Computed values

orthorhombic BiVO₄ (bismuth vanadium tetraoxide) (#65) (in the BiNbO₄ lattice) was studied in r2SCAN, where its calculated smallest valence-to-conduction band gap at the same k-point equals 0.447 eV.